DFT results

crystal  space group  theory  remark  result
Mn₅FeSi₂  P4̄m2  r2SCAN  -  largest atomic moment 3.31 μB; magnetisation 0.18 T; size of the spin polarisation at Fermi level 41 %; lead of parallel spins over the best other order -160 meV per magnetic atom
Mn2CrBrCl5  Cm  r2SCAN+U+rVV10  the magnetic order is undecided  net magnetic moment 0.00 μB per atom
Li4Co3CrO8  P-3m1  r2SCAN+U  -  formation energy -1.84 eV per atom
CsLiSO₄  P6₃  r2SCAN0  -  net magnetic moment 0.00 μB per atom